DFT (PBEsol) gives a neutral Fe vacancy defect in FeIrO4 (space group I41md) (supercell of 24 atoms) a mean outward shift of the defect site's first shell of neighbours of 0.146 Å and a largest shift of a host atom of 0.232 Å. r²SCAN+rVV10 gives a neutral Mo-on-Te antisite defect in TaMoS3Te (space group Imm2) (supercell of 24 atoms) a mean outward shift of the defect site's first shell of neighbours of -0.199 Å. r2SCAN meta-GGA predicts that a neutral Al vacancy defect (10-fold site) in SrPd4Al8 (space group C2/m) (supercell of 26 atoms) has a mean outward shift of the defect site's first shell of neighbours of -0.011 Å and a largest shift of a host atom of 0.140 Å. r2SCAN meta-GGA gives a neutral Pd vacancy (site 1 of 5) in La3TiPd12 (space group P4/mmm) (32-atom cell) a mean outward shift of the defect site's first shell of neighbours of -0.001 Å and a largest shift of a host atom of 0.038 Å. r2SCAN meta-GGA gives a neutral Mg vacancy defect (site 3 of 3) in Mg3ZnO4 (space group C2/m) (supercell of 32 atoms) a mean outward shift of the defect site's first shell of neighbours of 0.151 Å and a largest shift of a host atom of 0.224 Å. r2SCAN meta-GGA predicts that a neutral Ti vacancy in Zr4TiNbN6 (space group P3m1) (48-atom cell) has a mean outward shift of the defect site's first shell of neighbours of 0.097 Å and a largest shift of a host atom of 0.175 Å. r2SCAN meta-GGA gives a neutral O vacancy defect (site 1 of 4) in Hf3WO8 (space group P2) (supercell of 24 atoms) a mean outward shift of the defect site's first shell of neighbours of -0.167 Å and a largest shift of a host atom of 0.408 Å. r2SCAN meta-GGA predicts that a neutral Se vacancy defect (next to 1 Cd, 1 Mg and 2 Zn) in MgCdZnSe3 (space group Cm) (supercell of 36 atoms) has a mean outward shift of the defect site's first shell of neighbours of -0.197 Å and a largest shift of a host atom of 0.967 Å. r²SCAN+D3(BJ) gives a neutral Ti vacancy defect (next to 6 Se) in Hf3Ti2Se9Te (space group P3m1) (supercell of 45 atoms) a mean outward shift of the defect site's first shell of neighbours of -0.173 Å and a largest shift of a host atom of 0.665 Å. r2SCAN meta-GGA gives a neutral Co vacancy (site 3 of 4) in TiTa2NbCo8 (space group Pmm2) (24-atom cell) (remark: doubtful) a mean outward shift of the defect site's first shell of neighbours of -0.087 Å and a largest shift of a host atom of 0.119 Å. r2SCAN meta-GGA predicts that a neutral Mo-on-Nb antisite defect in NbWMo6 (space group P4/mmm) (supercell of 32 atoms) has a mean outward shift of the defect site's first shell of neighbours of -0.020 Å and a largest shift of a host atom of 0.020 Å. r2SCAN meta-GGA gives a neutral Al vacancy defect in InGaAl2P4 (space group Amm2) (supercell of 32 atoms) a mean outward shift of the defect site's first shell of neighbours of -0.540 Å and a largest shift of a host atom of 2.057 Å. r2SCAN meta-GGA gives a neutral In vacancy defect in InAu2Bi (space group Pmmn) (supercell of 32 atoms) a mean outward shift of the defect site's first shell of neighbours of 0.053 Å and a largest shift of a host atom of 0.126 Å. r2SCAN meta-GGA gives a neutral Y-on-Sc antisite in YScRhPt (space group P4mm) (32-atom cell) a mean outward shift of the defect site's first shell of neighbours of 0.074 Å and a largest shift of a host atom of 0.087 Å. r2SCAN meta-GGA gives a neutral Zr vacancy defect (site 2 of 3) in HfZr3Sb2As2 (space group P3m1) (supercell of 32 atoms) a mean outward shift of the defect site's first shell of neighbours of -0.074 Å and a largest shift of a host atom of 0.091 Å. r2SCAN meta-GGA gives a neutral Sn vacancy defect (next to 1 Ag, 2 Au and 3 Ni) in Ni2AuAgSn4 (space group C2/m) (supercell of 32 atoms) a mean outward shift of the defect site's first shell of neighbours of 0.028 Å and a largest shift of a host atom of 0.145 Å. r2SCAN meta-GGA predicts that a neutral Zn vacancy defect (next to 6 Al, 4 Ti and 2 Zn) in Ti2Zn3Al3 (space group Pmmm) (supercell of 32 atoms) has a mean outward shift of the defect site's first shell of neighbours of -0.016 Å and a largest shift of a host atom of 0.056 Å. r2SCAN meta-GGA predicts that a neutral Cu vacancy defect in LaCu2GaGe (space group I4mm) (supercell of 25 atoms) has a mean outward shift of the defect site's first shell of neighbours of -0.006 Å and a largest shift of a host atom of 0.108 Å. r2SCAN meta-GGA predicts that a neutral Zr vacancy defect (site 2 of 3) in Hf3Zr5N8 (space group P-1) (supercell of 32 atoms) has a mean outward shift of the defect site's first shell of neighbours of 0.091 Å and a largest shift of a host atom of 0.112 Å. r2SCAN meta-GGA predicts that a neutral Mn vacancy defect in CsLiMnTe2 (space group I-4m2) (supercell of 45 atoms) (remark: not the ground state) has a mean outward shift of the defect site's first shell of neighbours of 0.171 Å and a largest shift of a host atom of 0.177 Å. r2SCAN meta-GGA predicts that a neutral In vacancy defect (next to 4 As) in In2Ga2PAs3 (space group P3m1) (supercell of 32 atoms) has a mean outward shift of the defect site's first shell of neighbours of -0.311 Å and a largest shift of a host atom of 0.352 Å. r2SCAN meta-GGA predicts that a neutral Pd-on-Hf antisite defect in HfPd4In3 (space group I4/mmm) (supercell of 32 atoms) has a mean outward shift of the defect site's first shell of neighbours of 0.081 Å and a largest shift of a host atom of 0.160 Å. r2SCAN meta-GGA predicts that a neutral Si-on-Ge antisite defect in SiGe (space group Pmmn) (supercell of 32 atoms) has a mean outward shift of the defect site's first shell of neighbours of -0.038 Å and a largest shift of a host atom of 0.040 Å. r2SCAN meta-GGA predicts that a neutral Ta-on-Nb antisite defect in TaNb2Rh3 (space group P4/mmm) (supercell of 24 atoms) has a mean outward shift of the defect site's first shell of neighbours of -0.005 Å and a largest shift of a host atom of 0.008 Å. r2SCAN meta-GGA gives a neutral N vacancy defect (site 5 of 7) in Sc4InAl2N7 (space group Cm) (supercell of 42 atoms) a mean outward shift of the defect site's first shell of neighbours of 0.052 Å and a largest shift of a host atom of 0.208 Å. r2SCAN meta-GGA gives a neutral Pt vacancy defect in TiPtSi (space group Pnma) (supercell of 24 atoms) a mean outward shift of the defect site's first shell of neighbours of -0.055 Å and a largest shift of a host atom of 0.163 Å. r2SCAN meta-GGA predicts that a neutral Rh-on-Nb antisite defect (8-fold site) in Nb6WRh (space group I4/mmm) (supercell of 32 atoms) has a mean outward shift of the defect site's first shell of neighbours of -0.016 Å and a largest shift of a host atom of 0.041 Å. r²SCAN+rVV10 gives a neutral I vacancy defect in Mn2Cl2BrI (space group Cm) (supercell of 24 atoms) a mean outward shift of the defect site's first shell of neighbours of 0.345 Å and a largest shift of a host atom of 0.515 Å. r2SCAN meta-GGA gives a neutral O vacancy (next to 2 Ru) in LiBa3Ru2O9 (space group P-3m1) (30-atom cell) a mean outward shift of the defect site's first shell of neighbours of 0.170 Å and a largest shift of a host atom of 0.176 Å. r2SCAN meta-GGA gives a neutral Sn vacancy defect in Y2AgSn (space group P4/mmm) (supercell of 32 atoms) a mean outward shift of the defect site's first shell of neighbours of -0.020 Å and a largest shift of a host atom of 0.117 Å. DFT (PBEsol) predicts that a neutral C vacancy defect in CrNbCN (space group P4/mmm) (supercell of 32 atoms) has a mean outward shift of the defect site's first shell of neighbours of 0.066 Å and a largest shift of a host atom of 0.111 Å. r2SCAN meta-GGA gives a neutral Ru-on-Ti antisite (site 2 of 2) in Ti3WRu4 (space group R-3m) (32-atom cell) a mean outward shift of the defect site's first shell of neighbours of 0.110 Å and a largest shift of a host atom of 0.402 Å.